Computed values

We ran r2SCAN on CuTa3O8 (space group P21/c) (temperature: 300) and found that its c-axis κ_lat at room temperature from first-principles Boltzmann transport (r²SCAN) is 5.65 W/(m·K).

We ran r2SCAN on Al2Si2O7 (space group C2/c) (temperature: 300) and found that its c-axis κ_lat at room temperature from first-principles Boltzmann transport (r²SCAN) is 23.41 W/(m·K).

When Ga4Zr3O12 (space group C2/m) (temperature: 300) is calculated with r2SCAN, the c-axis κ_lat at room temperature from first-principles Boltzmann transport (r²SCAN) is 4.52 W/(m·K).

We ran r2SCAN on Rh2O3(II) (temperature: 300, grain: 20) and found that its c-axis κ_lat at room temperature from first-principles Boltzmann transport (r²SCAN) is 49.62 W/(m·K).

We ran r2SCAN on Al2SeO6 (space group P-31m) (temperature: 300) and found that its c-axis κ_lat at room temperature from first-principles Boltzmann transport (r²SCAN) is 43.01 W/(m·K).

We ran r2SCAN+rVV10 on BeBr2 (space group P4_2/nmc) (temperature: 300) and found that its c-axis κ_lat at room temperature from first-principles Boltzmann transport (r²SCAN) is 0.82 W/(m·K).

We ran r2SCAN on MgSi10C10 (space group P3m1) (temperature: 300) and found that its c-axis κ_lat at room temperature from first-principles Boltzmann transport (r²SCAN) is 48.52 W/(m·K).

When Lu2Be2CoAlO8 (space group P2_1/c) (temperature: 300) is calculated with r2SCAN, the c-axis κ_lat at room temperature from first-principles Boltzmann transport (r²SCAN) is 10.04 W/(m·K).

When Cs3BaBiZrTe3 (space group P2_1/c) (temperature: 300) is calculated with r2SCAN, the c-axis κ_lat at room temperature from first-principles Boltzmann transport (r²SCAN) is 0.18 W/(m·K).

When KBaHfTaO6 (space group F-43m) (temperature: 300, grain: 20) is calculated with r2SCAN, the c-axis κ_lat at room temperature from first-principles Boltzmann transport (r²SCAN) is 9.48 W/(m·K).

When Zn3NF3 (space group Pm-3m) (temperature: 300) is calculated with r2SCAN, the c-axis κ_lat at room temperature from first-principles Boltzmann transport (r²SCAN) is 5.74 W/(m·K).

When La2O2Te (space group P-3m1) (temperature: 300) is calculated with r2SCAN, the c-axis κ_lat at room temperature from first-principles Boltzmann transport (r²SCAN) is 8.89 W/(m·K).

We ran r2SCAN on CaAl9Bi2Sb7Te (space group R3m) (temperature: 300) and found that its c-axis κ_lat at room temperature from first-principles Boltzmann transport (r²SCAN) is 4.24 W/(m·K).

We ran r2SCAN on Y2O2(CO3) (space group Cmcm) (temperature: 300) and found that its c-axis κ_lat at room temperature from first-principles Boltzmann transport (r²SCAN) is 3.83 W/(m·K).

We ran r2SCAN+rVV10 on SnMoO2S2 (space group P3m1) (temperature: 300) and found that its c-axis κ_lat at room temperature from first-principles Boltzmann transport (r²SCAN) is 1.77 W/(m·K).

We ran r2SCAN on GaAlO3 (space group R-3) (temperature: 300) and found that its c-axis κ_lat at room temperature from first-principles Boltzmann transport (r²SCAN) is 17.59 W/(m·K).

We ran r2SCAN on BaMgSn2Te2O12 (space group P312) (temperature: 300) and found that its c-axis κ_lat at room temperature from first-principles Boltzmann transport (r²SCAN) is 2.54 W/(m·K).

We ran r2SCAN on ZrAuIn (space group F-43m) (temperature: 300) and found that its c-axis κ_lat at room temperature from first-principles Boltzmann transport (r²SCAN) is 12.73 W/(m·K).

We ran r2SCAN on wurtzite GaN (space group P6_3mc) (temperature: 300, grain: 20) and found that its c-axis κ_lat at room temperature from first-principles Boltzmann transport (r²SCAN) is 232.16 W/(m·K). Experiment gives it a thermal conductivity of 200 W/(m K) (along c).

We ran r2SCAN on Ra2YBiO6 (space group Fm-3m) (temperature: 300) and found that its c-axis κ_lat at room temperature from first-principles Boltzmann transport (r²SCAN) is 3.80 W/(m·K).

We ran r2SCAN on ceria (CeO2) (temperature: 300) and found that its c-axis κ_lat at room temperature from first-principles Boltzmann transport (r²SCAN) is 13.95 W/(m·K). As measured, it has a thermal conductivity of 11.5 W/(m K) (ceramic, 311 K, bulk density 6.20 g/cm3, not fully dense).

When Be4Al4C2Se3S3 (space group Pmm2) (temperature: 300) is calculated with r2SCAN, the c-axis κ_lat at room temperature from first-principles Boltzmann transport (r²SCAN) is 20.84 W/(m·K) and the relative increase in r²SCAN κ_lat at room temperature on removing phonon-isotope scattering is 22.3 %.

We ran r2SCAN on Zn2ZrMo4N8 (space group P2/c) (temperature: 300) and found that its c-axis κ_lat at room temperature from first-principles Boltzmann transport (r²SCAN) is 13.64 W/(m·K) and its relative increase in r²SCAN κ_lat at room temperature on removing phonon-isotope scattering is 9.0 %.

We ran r2SCAN on HgAs2 (space group P4_32_12) (temperature: 300) and found that its c-axis κ_lat at room temperature from first-principles Boltzmann transport (r²SCAN) is 1.42 W/(m·K).

We ran r2SCAN on Li2CuVSe2S2 (space group Cmm2) (temperature: 300) and found that its c-axis κ_lat at room temperature from first-principles Boltzmann transport (r²SCAN) is 9.74 W/(m·K).

We ran r2SCAN+rVV10 on KAsS2 (space group C2/c) (temperature: 300) and found that its c-axis κ_lat at room temperature from first-principles Boltzmann transport (r²SCAN) is 0.41 W/(m·K).

We ran r2SCAN on Pb3As4O9 (space group R3m) (temperature: 300) and found that its c-axis κ_lat at room temperature from first-principles Boltzmann transport (r²SCAN) is 1.12 W/(m·K).

When Sr2MgBi2 (space group Cmc2_1) (temperature: 300) is calculated with r2SCAN+rVV10, the c-axis κ_lat at room temperature from first-principles Boltzmann transport (r²SCAN) is 1.41 W/(m·K).

We ran r2SCAN+rVV10 on ordered In0.25Ga0.75Se (space group Pnma) (temperature: 300) and found that its c-axis κ_lat at room temperature from first-principles Boltzmann transport (r²SCAN) is 2.56 W/(m·K).

When Al9PbBi2Sb7Te (space group R3m) (temperature: 300) is calculated with r2SCAN, the c-axis κ_lat at room temperature from first-principles Boltzmann transport (r²SCAN) is 1.29 W/(m·K).

We ran r2SCAN on AlSb (space group F-43m) (temperature: 300) and found that its c-axis κ_lat at room temperature from first-principles Boltzmann transport (r²SCAN) is 61.50 W/(m·K). In the lab, AlSb (F-43m) shows a thermal conductivity of 0.56 W/(cm K) (zincblende, 300 K).

We ran r2SCAN on 2H-CuAlO2 (space group P63/mmc) (temperature: 300) and found that its c-axis κ_lat at room temperature from first-principles Boltzmann transport (r²SCAN) is 79.32 W/(m·K). Experimentally, CuAlO2 (delafossite, R-3m) has a thermal conductivity of 3.5 W/(m K) (298 K, bulk material).